{"compound": "Hf6ZrTiP2", "space_group": "P4/mmm, #123", "method": "SevenNet-l3i5 (machine-learned potential)", "remark": "without LO-TO splitting", "highest phonon wavenumber at q = 0 (without LO–TO splitting) [1/cm]": 463}
{"compound": "PbZn3Se4", "space_group": "R3m", "method": "PET-OMAD-S (machine-learned potential)", "remark": "without LO-TO splitting", "highest phonon wavenumber at q = 0 (without LO–TO splitting) [1/cm]": 221}
{"compound": "InGaZnO4", "space_group": "R3m, #160", "system": "+1% (10-10) biaxial strain", "method": "DFT (PBEsol)", "remark": "doubtful", "reciprocal of the direction-averaged inverse hole effective mass [m0]": 1.018}
{"compound": "MgZrPdZn", "space_group": "F-43m, #216", "method": "DFT (PBEsol)", "average DOS within approximately ±0.2 eV of the Fermi level [states/eV per atom]": 0.504, "average Fermi velocity [10⁵ m/s]": 3.849, "G_VRH [GPa]": 45.34, "Hill Young's modulus EH [GPa]": 120.2, "elastic tensor component C11 [GPa]": 148.8, "elastic tensor component C12 [GPa]": 98.11}
{"compound": "VTaGe", "space_group": "I4/mmm, #139", "method": "HSE12s", "average DOS within approximately ±0.2 eV of the Fermi level [states/eV per atom]": 0.604}
{"compound": "Ni5Cu", "space_group": "P-6m2", "system": "-0.75% biaxial strain in the (0001) plane", "method": "DFT (PBEsol)", "volume per atom [Å³/atom]": 10}
{"compound": "Cs2Rb2HgSb2", "space_group": "R-3m, #166", "system": "(0001) in-plane biaxial strain of +2%, no out-of-plane cell relaxation", "method": "GLLB-SC", "calculated VBM–CBM gap [eV]": 2.4}
{"compound": "CsRb2Ag3As2", "space_group": "R-3m, #166", "system": "(0001) in-plane biaxial strain of -4.5%, no out-of-plane cell relaxation", "method": "DFT (r2SCAN)", "me* [m0]": 0.25}
{"compound": "YCl3", "space_group": "Pmmn, #59", "method": "DSH", "calculated Eg^dir [eV]": 6.896, "median photon energy hν for optical transitions [eV]": 12.43}
{"compound": "Hf4TaS9Te", "space_group": "P3m1, #156", "method": "rev-vdW-DF2", "average DOS within approximately ±0.4 eV of the Fermi level [states/eV per atom]": 0.274}
{"compound": "SrCaSnGeSe4", "space_group": "P1, #1", "method": "DFT (PBEsol)", "remark": "doubtful: it relaxed to a cell whose proportions differ from the given one's by over 8%", "me* [m0]": 0.30}
{"compound": "C4H20B4Cl2N2O6", "space_group": "P-1, #2", "system": "under an applied pressure of 1 GPa", "method": "r²SCAN+D3(BJ)", "calculated VBM–CBM gap [eV]": 4.3}
{"compound": "LaCo3CuC", "space_group": "P6/mmm, #191", "method": "MACE-MPA-0 (machine-learned potential)", "G_VRH [GPa]": 55.49, "Hill Young's modulus EH [GPa]": 146.9, "elastic tensor component C11 [GPa]": 232.7, "elastic tensor component C12 [GPa]": 121.9, "elastic tensor component C13 [GPa]": 78.25, "elastic tensor component C33 [GPa]": 233.9}
{"compound": "Ga3PAs2", "space_group": "P-3m1, #164", "method": "GFN1-xTB (tight binding)", "bulk modulus [GPa]": 73}
{"compound": "Zr3IrCoNiAl3", "space_group": "P-6, #174", "method": "DFT (r2SCAN)", "volume per atom [Å³/atom]": 16}
{"compound": "CsSb", "space_group": "P21/c", "method": "revTPSS", "reciprocal of the direction-averaged inverse hole effective mass [m0]": 0.597}
{"compound": "PdCoNiAuIn6", "space_group": "Pm, #6", "system": "-3% (001) biaxial strain", "method": "DFT (r2SCAN)", "volume per atom [Å³/atom]": 19}
{"compound": "Cd7ZnS7Se", "space_group": "R3m", "method": "SevenNet-l3i5 (machine-learned potential)", "volume per atom [Å³/atom]": 26}
{"compound": "K2NiH4", "space_group": "I4/mmm", "method": "DFT (r2SCAN)", "bulk modulus [GPa]": 18}
{"compound": "TaWMo2S8", "space_group": "P3m1", "method": "DFT (r2SCAN)", "calculated VBM–CBM gap [eV]": 0.0}
{"compound": "TiW2NiSi4", "space_group": "Pm, #6", "method": "SevenNet-l3i5 (machine-learned potential)", "formation energy from the elements [eV/atom]": -0.3}
{"compound": "SrBaAs", "space_group": "I4/mmm, #139", "method": "PET-OMat-S (machine-learned potential)", "lowest zone-centre optic mode frequency (negative when imaginary) [1/cm]": 20.26}
{"compound": "AgCu2Sb4", "space_group": "R-3m, #166", "method": "PET-OMat-S (machine-learned potential)", "bulk modulus [GPa]": 64}
{"compound": "Hf6NiBi2", "space_group": "P-62m, #189", "method": "DFT (PBEsol)", "average DOS within approximately ±0.2 eV of the Fermi level [states/eV per atom]": 0.606}